DFT results

| formula | symmetry | case | experiment | method | result |
|---|---|---|---|---|---|
| Mo3ReS6Te2 | P1 | - | - | r2SCAN+D3(BJ) | lattice constant a 3.230 Å; lattice constant b 5.639 Å; lattice constant c 13.40 Å |
| GaHf4N2Sn | P-6m2 | - | - | r2SCAN meta-GGA | lattice constant a 3.225 Å; lattice constant c 14.20 Å |
| 1T-stannic sulfide | - | Sn-site Pt, 1 in 9 | - | r2SCAN+D3(BJ) | lattice constant a 3.642 Å; lattice constant c 5.926 Å; mean distance from the doped site to its 6 nearest neighbours 2.398 Å; change in volume per atom -1.382 % |
| La5Pb3Sb | P63/mcm | - | - | r2SCAN meta-GGA | lattice constant a 9.851 Å; lattice constant c 7.343 Å |
| Al2N6Sc3Y | P-3m1 | - | - | r2SCAN meta-GGA | lattice constant a 3.144 Å; lattice constant c 15.28 Å |
| Mg2C3 | C2/m | Sn substituting for Mg, 1 in 24 | - | r2SCAN meta-GGA | lattice constant a 4.821 Å; lattice constant b 4.719 Å; lattice constant c 5.061 Å; mean distance from the doped site to its 6 nearest neighbours 2.544 Å; change in volume per atom 2.371 % |
| Cs3MnO3 | P1 | - | - | HSE06 hybrid DFT | lattice constant a 6.943 Å; lattice constant b 7.415 Å; lattice constant c 7.507 Å |
| Bi2Ni3Se2 | I2_13 | Se-site S, 1 in 8 | - | r2SCAN meta-GGA | lattice constant a 8.139 Å; mean distance from the doped site to its 3 nearest neighbours 2.148 Å; change in volume per atom -0.684 % |
| AlCoNiTa | F-43m | - | - | r2SCAN meta-GGA | lattice constant a 5.912 Å; density 10.46 g/cm³; mean distance to the nearest neighbour 2.560 Å; shortest distance between two atoms 2.560 Å |
| C6HfNb7Si2 | P3m1 | Nb-site W (site 5 of 7), 3.57% W | - | r2SCAN meta-GGA | lattice constant a 3.184 Å; lattice constant c 23.17 Å; change in volume per atom -0.264 % |
| HfSnPt2S8 | P1 | - | - | r2SCAN+D3(BJ) | lattice constant a 3.592 Å; lattice constant b 6.105 Å; lattice constant c 11.82 Å |
| double perovskite strontium aluminum tantalate | Fm-3m | Sr-site In, 25% In | - | r2SCAN meta-GGA | lattice constant a 7.780 Å; mean distance from the doped site to its 12 nearest neighbours 2.775 Å; change in volume per atom -0.277 % |
| AlAu2Ti5 | I4/mmm | - | - | r2SCAN meta-GGA | lattice constant a 4.046 Å; lattice constant c 16.29 Å; density 8.221 g/cm³; mean distance to the nearest neighbour 2.793 Å; shortest distance between two atoms 2.773 Å |
| In2AlPAs2 | I-4m2 | Te substituting for As, 25% Te | - | r2SCAN meta-GGA | lattice constant a 4.234 Å; lattice constant c 18.09 Å; mean distance from the doped site to its 4 nearest neighbours 2.859 Å; change in volume per atom 5.671 % |
| delta-tungsten mononitride | P-6m2 | - | a = 2.893, c = 2.826 Å (simple hexagonal, 298 K), density 15940 kg/m³ (hexagonal) | r2SCAN meta-GGA | lattice constant a 2.851 Å; lattice constant c 2.910 Å; density 16.04 g/cm³; mean distance to the nearest neighbour 2.197 Å; mean distance from N to its 6 nearest neighbours 2.197 Å |
| F7Lu2Tl | Cmmm | - | - | HSE06 hybrid DFT | lattice constant a 6.922 Å; lattice constant b 11.28 Å; lattice constant c 4.297 Å; density 6.801 g/cm³; mean distance to the nearest neighbour 2.263 Å; shortest distance between two atoms 2.151 Å |
| MoTa5 | C2/m | Ta-site Hf (site 3 of 3), 1 in 20 | - | r2SCAN meta-GGA | lattice constant a 4.641 Å; lattice constant b 14.02 Å; lattice constant c 3.273 Å; mean distance from the doped site to its 14 nearest neighbours 3.061 Å; change in volume per atom 0.784 % |
| AuPd8Sn2 | P-1 | Sn-site Ga, 1 in 6 | - | r2SCAN meta-GGA | lattice constant a 4.099 Å; lattice constant b 6.487 Å; lattice constant c 7.316 Å; mean distance from the doped site to its 12 nearest neighbours 2.817 Å; change in volume per atom -1.046 % |
| Ta7W5 | Cmmm | W-site Ti (next to 7 Ta and 7 W), 1 in 10 | - | r2SCAN meta-GGA | lattice constant a 6.495 Å; lattice constant b 19.55 Å; lattice constant c 3.225 Å; mean distance from the doped site to its 14 nearest neighbours 2.990 Å; change in volume per atom 0.289 % |
| Ta3Nb4CN6 | I4mm | - | - | r2SCAN meta-GGA | lattice constant a 3.097 Å; lattice constant c 31.52 Å |
| As2O3 | C2 | - | As2O3 (arsenolite, Fd-3m): density 3.865 g/cm³ (X-ray density) | HSE06+D3 | lattice constant a 8.555 Å; lattice constant b 4.556 Å; lattice constant c 5.298 Å; density 3.677 g/cm³; mean distance to the nearest neighbour 1.773 Å; β of the conventional cell 120.0 ° |
| Fe3MnNi3Pt | Imm2 | Ni-site Zn (site 2 of 3), 16.7% Zn | - | GGA-PBEsol | lattice constant a 3.584 Å; lattice constant b 3.577 Å; lattice constant c 14.55 Å; mean distance from the doped site to its 12 nearest neighbours 2.532 Å; change in volume per atom 1.567 % |
| CV3 | Cmcm | C-site S, 1 in 6 | - | r2SCAN meta-GGA | lattice constant a 3.008 Å; lattice constant b 8.526 Å; lattice constant c 6.883 Å; mean distance from the doped site to its 9 nearest neighbours 2.343 Å; change in volume per atom 2.910 % |
| AsAuCa | P31m | As-site S (next to 3 Au and 6 Ca), 1 in 9 | - | r2SCAN meta-GGA | lattice constant a 7.372 Å; lattice constant c 4.160 Å; mean distance from the doped site to its 9 nearest neighbours 3.053 Å; change in volume per atom 3.033 % |